[r2SCAN on r2SCAN+rVV10 geometries] amorphous Si3N4 with 4.3 NH2 and 4.3 NH per nm², N atom (bonded to 2 H and C, and to Si of the surface; donating an H bond to N) of intact adsorbed BuNH2, coverage 0.86 per nm² (remark: one small patch, and a learned potential made the glass; the surface is metastable, as it has a lower form; a bond of the surface opens): ground-state q_Bader(N) = -1.44 e, Bader charge on N in the core-hole state, including the charge of the hole = -1.35 e, Bader electrons gained by the adsorbate upon core-hole creation (overestimates the charge transfer) = 0.21